Simulation summary

formula; space group; method; Heyd–Scuseria–Ernzerhof (HSE06) bulk modulus B [GPa]; G_HSE06 [GPa]; Young's modulus calculated with HSE06 [GPa]
SrAuO2; C2/m, #12; HSE; 88.8; 36; 96
rock-salt ScS; Fm-3m, #225; HSE; 111; 57; 146